Calculated properties

Formula  Space group  Method  Result
Ba3CeU2O9  P3m1  r2SCAN+U  effective mass of conduction electrons within the a–b plane 2.6 m₀
Cs4TlPu3O12  I4/mmm  r2SCAN+U  shortest Pu–O bond length 1.82 Å; shortest Tl–O bond length 2.65 Å; shortest Cs–O bond length 3.18 Å
CrMnIrGa  F-43m  r2SCAN  perceptual lightness L* 76; a* value 1; colour coordinate b* 9; chroma C* 9
Sc5PtGa4  P4/mmm  r2SCAN  occupation n_4p per Ga atom 2.4; occupied Ga 4p band centre relative to E_F -2.77 eV